Calculated properties

With BEEF-vdW on rescaled rev-vdW-DF2 geometries, we obtain for diffusion of subsurface H toward the Mo(110) surface (least tightly bound of 8 adsorbed H per cell (14.3 per nm²), returning to its most stable surface site from its most stable site up to 2.15 Å below, with the others kept on the surface) (remark: not checked against measurements; the saddle leads to a state with another adatom moved) an energy barrier for the entire pathway, neglecting zero-point vibrational energy of 0.10 eV.
With rev-vdW-DF2//r²SCAN+rVV10, we obtain for the etch step *Re + *Br → ReBr(g) (the Re is an adatom, and takes Br from the terrace) on Re(0001) with 1.0 Br per nm² on its terrace (1.05 nm² cell) (remark: not checked against measurements; the open-shell product is less sure) an overall activation energy with desorption included, taken as the largest climb from any state to a later one of 7.18 eV.
With BEEF-vdW on rescaled rev-vdW-DF2 geometries, we obtain for diffusion of subsurface H toward the Cu(111) surface (H_sub → H_ads at 2.0 atoms nm⁻², minimum-energy sites, subsurface site taken within the first 2.15 Å) an energy barrier for the entire pathway, neglecting zero-point vibrational energy of 0.02 eV.
Calculations on diffusion of subsurface N toward the Rh(111) surface (θ_N = 5.3 nm⁻² (3 atoms/cell), least-bound atom, IS: lowest minimum at depth 2.15–4.3 Å, FS: lowest subsurface minimum at depth ≤ 2.15 Å, rest of the adlayer still adsorbed) with r²SCAN+rVV10 on rescaled rev-vdW-DF2 geometries (remark: not checked against measurements; the slab may have a lower magnetic state) yield an energy barrier for the entire pathway, neglecting zero-point vibrational energy of 1.63 eV.
With HSE06-D3(BJ)//r²SCAN+rVV10, we obtain for the ligand transfer F* + Ga(NMe2)3 → NMe2* + GaF(NMe2)2, which hands NMe2 to a top Hf atom (originally bonded to 5 F and 1 O) on amorphous HfO2 with 6.7 F/nm² (in-plane supercell area: 1.19 nm2) (remark: r2SCAN+rVV10 missed its lab check on barriers; a higher saddle may lie on the way; a lower path may exist; one patch of a glass that a learned potential made; the product has a lower form; the surface is metastable, as it has a lower form) an overall activation energy with desorption included, taken as the largest climb from any state to a later one of 2.74 eV.
Calculations on outward migration of atomic hydrogen at the silicon-terminated (111) surface of NiSi2 (θ_H = 9.8 nm⁻² (5 atoms/cell), least-bound atom, IS: lowest minimum at depth 2.58–5.16 Å, FS: lowest subsurface minimum at depth ≤ 2.58 Å, rest of the adlayer still adsorbed) with BEEF-vdW on rescaled rev-vdW-DF2 geometries (remark: not checked against measurements) yield an energy barrier for the entire pathway, neglecting zero-point vibrational energy of 0.01 eV.
With rev-vdW-DF2//r²SCAN+rVV10, we obtain for the etch step *PtF5 + *F → PtF6(g) (the Pt is an adatom, and takes F from the terrace) on (111) surface of platinum carrying 8.4 F per nm² on the terrace (in-plane supercell area: 1.07 nm2) (remark: not checked against measurements; its electronic state is in doubt; the open-shell product is less sure) an overall activation energy with desorption included, taken as the largest climb from any state to a later one of 2.15 eV.
With BEEF-vdW on rescaled rev-vdW-DF2 geometries, we obtain for upward diffusion of subsurface sulfur at the Ni/Si-terminated (111) facet of NiSi (axes b < a < c, 1.3 S atoms/nm², from its most stable site up to 2.15 Å deep to that on the surface) (remark: not checked against measurements; a whole plane shifted sideways, so it may depend on the slab's size; metastable, as a structure with a displaced host atom lies over 1 eV lower; the saddle leads to a state with a displaced host atom) an energy barrier for the entire pathway, neglecting zero-point vibrational energy of 0.03 eV.
With BEEF-vdW on rescaled rev-vdW-DF2 geometries, we obtain for inward migration of boron at the Al/Sc-terminated (111) surface of Al3Sc (B coverage 1.1 atoms/nm², from the most stable surface site to the most stable subsurface site up to 2.15 Å deep) (remark: not checked against measurements) an energy barrier for the entire pathway, neglecting zero-point vibrational energy of 0.74 eV.
With rev-vdW-DF2//r²SCAN+rVV10, we obtain for the etch step *WF3 + *F → WF4(g) (the W is an adatom, and takes F from the terrace) on (110) surface of tungsten carrying 8.0 F per nm² on the terrace (in-plane supercell area: 1.13 nm2) (remark: not checked against measurements; a higher saddle may lie on the way; a structure isn't fully relaxed) an overall activation energy with desorption included, taken as the largest climb from any state to a later one of 4.06 eV.
With RPBE//r²SCAN+rVV10, we obtain for the etch step *Ir + *F → IrF(g) (the Ir is an adatom, and takes F from the terrace) on (111) surface of iridium carrying 1.0 F per nm² on the terrace (in-plane supercell area: 1.02 nm2) (remark: not checked against measurements; another form of the site takes a further ligand with no barrier; its electronic state is in doubt; the open-shell product is less sure; the saddle may be that of another motion) an overall activation energy with desorption included, taken as the largest climb from any state to a later one of 3.80 eV.
Calculations on the etch step *Zr + *OH + HF(g) + H2O(g) → *Zr-F + H2O(g) + H2O(g) (HF turning OH into H2O, with H2O as the proton's relay) on monoclinic ZrO2(-111), hydroxylated, with 4.5 bridging OH groups per square nanometre (in-plane supercell area: 1.33 nm2) with ωB97M-V//r²SCAN+rVV10 (remark: not checked against measurements; no saddle was found; the barrier from the intact adsorbed state is unknown) yield an overall activation energy with desorption included, taken as the largest climb from any state to a later one of 1.81 eV.
With RPBE on rescaled rev-vdW-DF2 geometries, we obtain for oxygen outdiffusion at the silicon-terminated (111) surface of C54 TiSi2 (axes a < b < c, the most weakly bound atom of an adsorbed layer of 10.3 O atoms/nm² (7 per cell), with the others left on the surface, from its most stable site 2.15 to 4.3 Å deep to that up to 2.15 Å deep) (remark: not checked against measurements; the clean surface is partly reconstructed) an energy barrier for the entire pathway, neglecting zero-point vibrational energy of 0.15 eV.
With r²SCAN+rVV10 on rescaled rev-vdW-DF2 geometries, we obtain for inward migration of carbon at the Al/Ni-terminated (110) surface of NiAl (1.4 × 10¹⁴ C atoms/cm², migration from the most favorable site no deeper than 2.15 Å to the most favorable one 2.15–4.3 Å deep) (remark: not checked against measurements; a whole plane shifted sideways, so it may depend on the slab's size) an energy barrier for the entire pathway, neglecting zero-point vibrational energy of 1.05 eV.
Calculations on the reaction N-H* + MoCl5 → N-MoCl4* + HCl (first ligand exchange) on β-Si3N4(0001) with 6.0 NH2 and 6.0 NH per nm² (1.50 nm² cell) with rev-vdW-DF2//r²SCAN+rVV10 (remark: r2SCAN+rVV10 missed its lab check on barriers; a lower path may exist; includes a rearrangement after desorption) yield an overall reaction barrier, maximum energy rise from any state to a subsequent state, including product desorption of 0.48 eV.
With BEEF-vdW on rescaled rev-vdW-DF2 geometries, we obtain for inward diffusion of B at the Si-terminated TaSi2(10-12) surface (1.0 B atoms/nm², from its most stable site on the surface to that up to 2.15 Å deep) (remark: not checked against measurements) an energy barrier for the entire pathway, neglecting zero-point vibrational energy of 1.31 eV.